Calculations on the reaction Mo(NH2)(Cp)* → Mo(Cp)* + NH2* on Mo/N-terminated β-Mo2N(001) with optB88-vdW//rev-vdW-DF2 (remark: this method puts whole depositions too far uphill) yield a reaction energy (each species adsorbed separately) of 0.37 eV. With B2GP-PLYP-D3(BJ)//ωB97X-D3(BJ), we obtain for the gas-phase dissociative ionization e⁻ + PCl3 → PCl2 + Cl⁺ + 2 e⁻ (remark: not checked against measurements) a thermochemical threshold energy at 0 K of 16.07 eV. With RPBE//rev-vdW-DF2, we obtain for the bond scission of adsorbed SiCl3CH2CHCH2 that gives CH2CHCH2* and SiCl3* on the Si-terminated (111) surface of CoSi2 (remark: not checked against measurements) a reaction energy (each species adsorbed separately) of -0.57 eV. Calculations on an iridium-for-silicon substitution in α-quartz O2Si (net spin 2 μB at charge -1 and 1 μB at charge -2) with DD-r2SCAN yield a transition level above valence band (-1/-2) of 8.21 eV and a transition level below conduction band (-1/-2) of 2.37 eV.